Task: estimate the PET-MAD-S 1.6 (machine-learned potential) result for Sr4PbS5 (I4/mmm).
Answer: minimum optical phonon frequency ω_min at the Γ point (imaginary modes negative) 40.15 cm⁻¹

Task: estimate the SevenNet-l3i5 (machine-learned potential) result for CuNi3Sn2Sb (Cm).
Answer: minimum optical phonon frequency ω_min at the Γ point (imaginary modes negative) 72.14 cm⁻¹

Q: What does r²SCAN give for Fe3Pt2Ni5 (P4/mmm)?
A: The minimum optical phonon frequency ω_min at the Γ point (imaginary modes negative) is 45.47 cm⁻¹.

Q: What does r²SCAN give for Bi3SeS3 (P2_1/m)?
A: The minimum optical phonon frequency ω_min at the Γ point (imaginary modes negative) is 25.46 cm⁻¹.

Q: What does PET-OMAD-S (machine-learned potential) give for TaRuGe (P-6m2)?
A: The minimum optical phonon frequency ω_min at the Γ point (imaginary modes negative) is 96.46 cm⁻¹.

Q: What does SevenNet-l3i5 (machine-learned potential) give for BaGaTaO5 (C2/c)?
A: The minimum optical phonon frequency ω_min at the Γ point (imaginary modes negative) is 48.26 cm⁻¹.

Q: What does PET-OMat-S (machine-learned potential) give for Pd3In2Sb (Cmcm)?
A: The minimum optical phonon frequency ω_min at the Γ point (imaginary modes negative) is 45.52 cm⁻¹.

Task: estimate the PBEsol result for Mg6RhAg (I4/mmm).
Answer: minimum optical phonon frequency ω_min at the Γ point (imaginary modes negative) 78.49 cm⁻¹

Q: What does PBEsol give for TaRh (P4/nmm)?
A: The minimum optical phonon frequency ω_min at the Γ point (imaginary modes negative) is 119.7 cm⁻¹.

Q: What does PET-OMAD-S (machine-learned potential) give for KBiSTe (R3m)?
A: The minimum optical phonon frequency ω_min at the Γ point (imaginary modes negative) is 69.13 cm⁻¹.

Q: What does PBEsol give for CaNiSi3 (I4mm)?
A: The minimum optical phonon frequency ω_min at the Γ point (imaginary modes negative) is 149.9 cm⁻¹.

Q: What does PBEsol give for Cd4HgS3Te2 (Cm)?
A: The minimum optical phonon frequency ω_min at the Γ point (imaginary modes negative) is 21.65 cm⁻¹.

Q: What does PBEsol give for Ni3GeSe4 (I-42m)?
A: The minimum optical phonon frequency ω_min at the Γ point (imaginary modes negative) is 62.98 cm⁻¹.

Q: What does PBEsol give for RuCu2Al3 (P4/mmm)?
A: The minimum optical phonon frequency ω_min at the Γ point (imaginary modes negative) is 121.8 cm⁻¹.

Q: What does PBEsol give for MgCd2SSe2 (Imm2)?
A: The minimum optical phonon frequency ω_min at the Γ point (imaginary modes negative) is 43.46 cm⁻¹.

Task: estimate the MEAM (force field) result for Mn3Fe4Co2Ni (Pmmm).
Answer: minimum optical phonon frequency ω_min at the Γ point (imaginary modes negative) 51.87 cm⁻¹

Q: What does PBEsol give for TiWNi2Si2 (P2_1/m)?
A: The minimum optical phonon frequency ω_min at the Γ point (imaginary modes negative) is 106.4 cm⁻¹.

Task: estimate the PBEsol result for Ba5AgZn4 (P4/mmm).
Answer: minimum optical phonon frequency ω_min at the Γ point (imaginary modes negative) 27.68 cm⁻¹

Task: estimate the PET-MAD-S 1.6 (machine-learned potential) result for FrLiMgTe2 (I-4m2).
Answer: minimum optical phonon frequency ω_min at the Γ point (imaginary modes negative) 38.05 cm⁻¹

Q: What does PET-OMat-S (machine-learned potential) give for Ag3Al5 (Cm)?
A: The minimum optical phonon frequency ω_min at the Γ point (imaginary modes negative) is 66.70 cm⁻¹.

Q: What does PBEsol give for Hf2RuGe2 (P4/mbm)?
A: The minimum optical phonon frequency ω_min at the Γ point (imaginary modes negative) is -52.76 cm⁻¹.

Task: estimate the MACE-MPA-0 (machine-learned potential) result for Ba2CdSb2 (Cmc2_1).
Answer: minimum optical phonon frequency ω_min at the Γ point (imaginary modes negative) 39.19 cm⁻¹

Q: What does PET-OMAD-S (machine-learned potential) give for Ca2CuGe2 (C2/m)?
A: The minimum optical phonon frequency ω_min at the Γ point (imaginary modes negative) is 83.01 cm⁻¹.

Task: estimate the SevenNet-0 (machine-learned potential) result for BaMgO2 (Pnma).
Answer: minimum optical phonon frequency ω_min at the Γ point (imaginary modes negative) 34.02 cm⁻¹